Calculated properties

formula, symmetry, system, method, B0 [GPa], experimental value
SrLa3Te4, Cmmm, -, PET-MAD-S 1.6 (machine-learned potential), 48, -
orthorhombic Au₂Ni, #65, "chemically ordered, Cmmm", MACE-MPA-0 (machine-learned potential), 143, -
rhombohedral In₃Rh₄Sc, #166, -, PBEsol, 172, -
tetragonal Al₂Ga₃P₂Sb₃, #119, in the unit cell of Ga₃Al₂As₂Sb₃, MACE-MPA-0 (machine-learned potential), 47, -
orthorhombic Y₃Ge₇, #65, -, PET-OMat-S (machine-learned potential), 71, -
tetragonal CuLi₈, #139, -, PET-OMat-S (machine-learned potential), 18, -
tetragonal Bi₂Ba₅OS, #123, -, PBEsol, 37, -
orthorhombic CaLaGeSn, #38, -, HSE06, 55, -
tetragonal Al₅Ru₂Co₂Rh, #123, -, PBEsol, 206, -
Ag7In, Fm-3m, -, PBEsol, 113, -
tetragonal Pb₂Al₂KCs, #99, -, PET-MAD-S 1.6 (machine-learned potential), 9, -
monoclinic AlIn₅P₆, #12, -, PET-MAD-S 1.6 (machine-learned potential), 74, -
orthorhombic KLaBaS₃, #63, in the unit cell of BaLaAgS₃, PBEsol, 53, -
monoclinic V₃CoP₄, #6, -, PET-OMat-S (machine-learned potential), 159, -
monoclinic Pd₁₀Mn, #12, -, PET-OMat-S (machine-learned potential), 134, -
tetragonal NiPt₆Ru, #123, in the unit cell of RuIr₆Ni, SevenNet-0 (machine-learned potential), 337, -
orthorhombic ordered Mg₃Si₀.₅Ge₁.₅, #71, -, SevenNet-l3i5 (machine-learned potential), 52, -
cubic InCuPdTa, #216, -, PET-OMat-S (machine-learned potential), 150, -
tetragonal Al₂Ir₂FeMnNb₂, #115, -, LDA, 251, -
monoclinic KHCl₂, #11, in the unit cell of TlHCl₂, rev-vdW-DF2, 7, -
monoclinic Pb₂SrBaSe₄, #10, -, SOGGA, 49, -
Ti4InO3, P63/mmc, on the lattice of Ti4InN3, MACE-MPA-0 (machine-learned potential), 153, -
rhombohedral KSbTe₂, #160, in the unit cell of RbSbTe₂, PBEsol, 23, -
cubic YMg, #221, in the unit cell of MgLa, PBEsol, 29, unstrained YMg (Pm-3m): bulk modulus 42 GPa (Voigt average from measured stiffnesses)